Simulation summary

At the HSE06 level, the (010) surface plane of orthorhombic Nb5Ge [Cmmm, No. 65] (thickness t = 20.3 Å) (remark: doubtful: it includes the strain energy of another functional's geometry) shows a γ_surf of 2.8 J/m².
At the r2SCAN+rVV10 level, Ta incorporated on the W sublattice (next to 5 S and 1 Te) in a sheet of ordered WS1.5Te0.5 (1 in every 12 substituted) shows an energy of substitution of -0.8 eV.
At the r²SCAN level, neutral H in an interstitial position in cubic MoCr4Pt [F-43m, No. 216] (24 atoms per supercell, pure elements as reference) shows an E_f of 0.4 eV.
At the PET-MAD-S 1.6 (machine-learned potential) level, SrHfP2 [R3m] shows an E_f of -1.3 eV atom⁻¹.
According to r²SCAN, the (110) surface plane of orthorhombic IrCuAl2 [Cmme, No. 67] (thickness t = 4.3 Å) has an electron work function of 4.8 eV.
According to PBEsol, a (100) film of IrZn8 (about 8 Å thick ({110} on the underlying cubic axes), with Ag for the outermost Zn) has an electronic DOS in a window of about ±0.2 eV centered on the Fermi energy of 0.335 states/eV per atom.
According to r2SCAN+rVV10, an isolated sheet of monoclinic YHSe2 [P21/m, No. 11] (2 ML) has an E_vac − E_CBM of 4.1 eV.
At the MACE-MPA-0+D3(BJ) (machine-learned potential) level, a neutral Ga vacancy (site 2 of 4) in In4Ga4Se7Te [P1] (32-atom cell, from the pure elements) shows an E_f of 2.0 eV.
According to PBEsol, a neutral H interstitial in ZnAl4O7 [C2/c] (48-atom cell) has a calculated largest energy gap near the Fermi level of 3.753 eV and a calculated HOMO-LUMO gap of 0.000 eV.
According to LDA, a neutral Al vacancy (12-fold site) in tetragonal TiRhAl5 [P4/mmm, No. 123] (28 atoms per supercell, pure elements as reference) (remark: doubtful: it includes the strain energy of another functional's geometry) has an E_f of 1.8 eV.
At the HSE06 level, Y incorporated on the Ti sublattice in baddeleyite TiO2 (1 in every 8 substituted) (remark: doubtful: this method may have relaxed the cell to another structure than the given one) shows an energy of substitution of 2.2 eV.
At the r²SCAN level, the (110) surface plane of cubic MoCr [Pm-3m, No. 221] (thickness t = 6.3 Å) shows an electronic DOS in a window of about ±0.2 eV centered on the Fermi energy of 1.112 states/eV per atom.
According to MACE-MPA-0 (machine-learned potential), rhombohedral Mg6S5Se [R3, No. 146] has an E_f of -1.4 eV atom⁻¹.
According to HSE06, the (10-10) surface plane of hexagonal Sc2Ni3Zn [P63/mmc, No. 194] (thickness t = 12.9 Å) has a calculated bandgap of 0.0 eV.
According to PBEsol, monoclinic Ba2InTe4 [P21/m, No. 11] has an electronic DOS in a window of about ±0.4 eV centered on the Fermi energy of 0.083 states/eV per atom.
According to DD-r2SCANH, Bi incorporated on the Pb sublattice (site 7 of 9) in trigonal Pb5Ge3O11 [P3, No. 143] (1 in every 15 substituted) (remark: doubtful) has a total magnetic moment per cell of 1 μB.
According to r²SCAN, Ti3C [Immm] has a volume of 15 Å3/atom.
At the r²SCAN level, the (100) surface of In4GaP2As3 [C2] (4.7 Å film) shows an electron work function of 4.2 eV.
According to r²SCAN, the (100) surface plane of orthorhombic Zn2GaNO2 [Cmc21, No. 36] (thickness t = 4.8 Å) has an E_vac − E_CBM of 3.5 eV.
Experimentally, RuO2 (P42/mnm) has a work function of 5 eV (approximate, electrode). At the HSE06 level, the (110) surface plane of rutile-type RuO2 (thickness t = 9.5 Å) shows an electron work function of 5.9 eV.
At the PBEsol level, neutral antisite Ta on the Ni sublattice in tetragonal TaNi [P4/mmm, No. 123] (in the nickel-rich limit, using a cell of 32 atoms) shows an E_f of 1.9 eV.
At the r²SCAN level, Mo incorporated on the Hf sublattice (next to 3 C and 3 N) in trigonal Hf2ZrC2N [P3m1, No. 156] (1 in every 8 substituted) shows an energy of substitution of 3.1 eV.
At the HSE06 level, the (010) surface plane of orthorhombic NbPtSi [Pnma, No. 62] (thickness t = 7.6 Å) shows a calculated bandgap of 0.0 eV.
At the PET-OMAD-S (machine-learned potential) level, neutral antisite Hf on the Zr sublattice (site 2 of 3) in trigonal HfZrCN [P3m1, No. 156] (36 atoms per supercell, pure elements as reference) shows an E_f of -0.1 eV.
According to optPBE-vdW, Li9Si2Ge [Immm] has an E_f of -0.3 eV atom⁻¹.
According to vdW-DF2, a neutral Zn vacancy in PtZn3 [Pm-3m] (32-atom cell, Zn-rich) has an E_f of -0.2 eV.
At the r2SCAN+SOC level, Al8C3N4 [R-3m] shows an electronic DOS in a window of about ±0.4 eV centered on the Fermi energy of 0.085 states/eV per atom.
At the r²SCAN level, BaAu2SnSb [I-4m2] shows an electronic DOS in a window of about ±0.2 eV centered on the Fermi energy of 0.341 states/eV per atom.
At the r²SCAN level, a neutral Ge vacancy in hexagonal BaAuGe [P63/mmc, No. 194] (24 atoms per supercell, pure elements as reference) (remark: doubtful) shows an E_f of 0.9 eV.
At the r2SCAN+SOC level, the (11-20) surface plane of hexagonal ordered Hf0.25Zr0.5Ti0.25N [P-6m2, No. 187] (thickness t = 4.6 Å) shows a calculated bandgap of 0.0 eV.
At the MGGAC level, the (100) surface plane of orthorhombic La2Ni2Au [Cmmm, No. 65] (thickness t = 7.8 Å) shows an electronic DOS in a window of about ±0.2 eV centered on the Fermi energy of 0.778 states/eV per atom.
According to vdW-DF3-opt1, the (11-20) surface plane of trigonal ordered AlAs0.5Sb0.5 [P3m1, No. 156] (thickness t = 6.3 Å) has an IP of 5.3 eV.